Simulation summary

Q: What does HISS give for the BCCoLa(100) surface [No. 129] (film 9.3 angstroms in thickness) (remark: doubtful: it includes the strain energy of another functional's geometry)?
A: The surface energy γ is 0.84 J/m².

Q: What does PBEsol give for the SrTl₃(111) surface [No. 221] (film 8.4 angstroms in thickness)?
A: The surface energy γ is 0.49 J/m².

Task: estimate the r²SCAN+D3(BJ)-ATM result for the Au₄PdSc(010) surface [No. 12] (film 12.9 angstroms in thickness).
Answer: surface energy γ 1.43 J/m²

Q: What does r2SCAN give for the Zn₃Zr₂(100) surface [No. 43] (film 9.3 angstroms in thickness)?
A: The surface energy γ is 1.84 J/m².